Simulation summary

InGaAl4P2As4 (Cm); DFT-r2SCAN; lattice constant a: 6.951 Å; unit-cell parameter b: 12.03 Å; c: 6.950 Å; calculated density: 3.961 g/cc; average nearest-neighbour interatomic distance: 2.413 Å; conventional unit-cell parameter β: 109.3 °